Simulation summary

Calculations on Al5P2AsSb2 (R3m) with PBEsol (remark: doubtful: the gap is so narrow that the bands may be inverted) yield a harmonic mean of the directional hole effective masses of 0.271 m_e.
Calculations on Sr2ZnSb2 (Ibam) with r2SCAN yield a cell volume per atom of 32.1 Å³ per atom.
Calculations on orthorhombic SrNbO3 with HSE06 yield a calculated E_g of 0.00 eV.
With HISS, we obtain for RbH2OF (010) (Pnma) (8.3 Å thick) a calculated lowest direct bandgap of 7.852 eV.
Calculations on monoclinic fergusonite lutetium niobate (010) (10.8 Å thick) with HISS+SOC yield an electron affinity (EA) of 3.08 eV.
Calculations on HfAu5 (C2/m) with r2SCAN yield a DOS within ~0.2 eV of E_F of 0.407 states/eV per atom.
Calculations on a Zn_Al center (site 1 of 2) in Ga3AlN3As (Cm) (1 of 4 replaced) with r2SCAN yield a unit-cell edge length a of 22.91 Å, a b lattice parameter of 3.299 Å, a c-axis length of 5.866 Å, a mean distance between the dopant and its 4 nearest neighbours of 2.102 Å and a per-atom volume change ΔV/V_0 of -0.089 %.
With r2SCAN, we obtain for a neutral Pd_Mg center in Mg2PdGa8 (P4/mmm) (calculated in a cell of 33 atoms) a DOS within ~0.4 eV of E_F of 0.335 states/eV per atom.
With TM, we obtain for GaAlIn4P3Sb3 (Pmm2) a heat of formation of -0.12 eV per atom.
Calculations on Zr4TiN5 (110) (I4/m) (10.0 Å thick) with HSE03 yield a calculated E_g of 0.00 eV.
With r2SCAN+rVV10, we obtain for SnGeSeS (Pc) a heat of formation of -0.39 eV per atom.
Calculations on an In_Mo center (next to 6 Se) in NbMo3Se4Te4 (P3m1) (1 of 9 replaced) with r2SCAN+rVV10 yield a substitution energy E_sub of 2.79 eV.
Calculations on a neutral V_Sr center in SrMg6Sn2 (P4/mmm) (36-atom cell, chemical potentials of the pure elements) with HSE06 (remark: doubtful: it includes the strain energy of another functional's geometry) yield an energy of formation of 2.77 eV.
With r2SCAN, we obtain for a neutral V_Ti center (11-fold site) in Ti5GeSi2 (Fmmm) (calculated in a cell of 32 atoms) an average outward relaxation of the first-neighbor shell around the defect of -0.005 Å and a greatest distance moved by any host atom of 0.140 Å.
With SOGGA11, we obtain for BaCu2O3 (Cmmm) a DOS within ~0.4 eV of E_F of 0.319 states/eV per atom.
Calculations on Fr2KCl3 (P-3m1) with r2SCAN yield a cell volume per atom of 40.2 Å³ per atom.
Calculations on KLi2Sb (Pmmn) with TASK yield an electron band mass of 0.60 m_e.
With PBEsol, we obtain for In2Ir2O7 (Fd-3m) a VRH Poisson's ratio of 0.304, a v_L (polycrystal) of 5.828 km/s, a S-wave velocity of the polycrystalline material of 3.093 km/s and an elastic-constant Debye temperature T_D of 457.4 K.
With HSE06, we obtain for Fr4Na3LiTe4 (I-42m) a ρ_calc of 5.038 g/cm3, a mean nearest-neighbour (NN) spacing of 3.360 Å, a unit-cell edge length a of 7.512 Å, a c-axis length of 17.27 Å, an average distance from Na to its 4 nearest neighbors of 3.149 Å and an average distance from Li to its 4 nearest neighbors of 3.031 Å.
With r2SCAN, we obtain for K2Au2ZrTe4 (C222) a heat of formation of -0.87 eV per atom.
With rVV10, we obtain for a sheet of ScSbSe3 (P21/m) (1 layer) a heat of formation of -0.89 eV per atom.
With r2SCAN+D3(BJ), we obtain for a sheet of HgHI (P1) (2 layers thick) a cleavage energy of 0.09 J m-2.
Calculations on Ta3Nb2N5 (P-6m2) with PBEsol+DMFT yield a largest lasting magnetic moment of any d shell in the paramagnetic regime of 0.079 μ_B and a largest instantaneous d-shell magnetic moment of 1.570 μ_B.
With HSE06, we obtain for a K_Ba center in Ba2Au4Ga3Sb (C222) (1 of 6 replaced) a substitution energy E_sub of 1.47 eV.
Calculations on a Ti_Mn center in CrMn2Si (Fm-3m) (1 of 16 replaced) with SevenNet-0 (machine-learned potential) yield a substitution energy E_sub of -0.15 eV.
Calculations on Ti5Ga2C3 (R-3m) with r2SCAN+SOC yield a DOS within ~0.4 eV of E_F of 0.317 states/eV per atom.
With PBEsol+U, we obtain for CaNi4O8 (R-3m) a maximum atom-resolved spin moment of 1.665 μ_B.
Calculations on a neutral Pt-on-Ca antisite in CaPt3P (Pm) (30-atom cell) with PBEsol yield a DOS within ~0.4 eV of E_F of 0.385 states/eV per atom.
Calculations on KLi6IrO6 (R-3m) with optB88-vdW yield a DOS within ~0.4 eV of E_F of 0.313 states/eV per atom, a spin polarization ratio near the Fermi energy of -71.57 % and a maximum atom-resolved spin moment of 1.156 μ_B.
Calculations on a Tl_Al center in Sr2Al3Sn (R-3m) (1 of 12 replaced) with PBEsol yield a DOS within ~0.4 eV of E_F of 0.423 states/eV per atom.
With r2SCAN+SOC, we obtain for an Al_B center in hexagonal niobium diboride (6.25% Al doping) a DOS within ~0.4 eV of E_F of 0.314 states/eV per atom.
With r2SCAN+D3(BJ), we obtain for Y2ScGe2 (P4/mbm) a heat of formation of -0.98 eV per atom.